Calculated properties

Crystal & Space group & System & Method & Remark & Result \\
\hline
tetragonal Bi$_{2}$Ca$_{4}$O & I4/mmm & - & PBE0 & - & calculated largest energy gap near the Fermi level 2.051 eV; calculated HOMO-LUMO gap 2.051 eV \\
SrB2PbO6 & R-3 & - & HSE & doubtful & calculated largest energy gap near the Fermi level 3.588 eV \\
monoclinic Al$_{8}$P$_{3}$As$_{2}$Sb$_{3}$ & Cm & Si$_\text{As}$ defect (site 1 of 2), substituted fraction x = 1/4 & BLYP & - & calculated largest energy gap near the Fermi level 0.815 eV; calculated HOMO-LUMO gap 0.000 eV \\
orthorhombic Cu$_{2}$MgSiSe$_{4}$ & Pmn2$_{1}$ & Bi$_\text{Si}$ defect, substituted fraction x = 1/4 & HISS & - & calculated largest energy gap near the Fermi level 1.506 eV; total spin magnetic moment of the cell 1 Bohr magnetons; highest spin magnetic moment among all atomic sites 0.147 Bohr magnetons \\